- Ru(0001), with a quarter layer of O in hcp hollows (2×2), surface Ru atom (bonded to 9 Ru, and to Cl of the adsorbate; 1.2 Å below the adsorbate-free surface's top heavy atom; one of 3 alike) beside reacted SiHCl3 (split into Cl2Si (on O and Ru), H (on Ru) and Cl (on Ru)), coverage 0.99 per nm²: r2SCAN on r2SCAN+rVV10 geometries (remark: other products may be lower) ground-state QTAIM charge of Ru 0.12 e, QTAIM charge of Ru in the presence of the core hole, including the hole's charge -0.18 e, full span of initial-state Ru 3d5/2 XPS shifts within the set of like atoms (highest − lowest) 0.16 eV